First-principles data

| Compound | System | Method | Remark | Fermi level, counted upwards from the conduction band minimum, at which the ion takes two electrons and parts into a neutral O vacancy and a distant ion (charge +1) [eV] |
|---|---|---|---|---|
| chlorine substituting for oxygen in amorphous indium gallium zinc oxide (In:Ga:Zn = 2:3:1) | at an O site originally bonded to Ga at 1.86 Å, Zn at 2.05 Å, In at 2.10 Å, In at 2.30 Å | r2SCAN | a learned potential made the glass; not checked against measurements; one site in one model | 0.25 |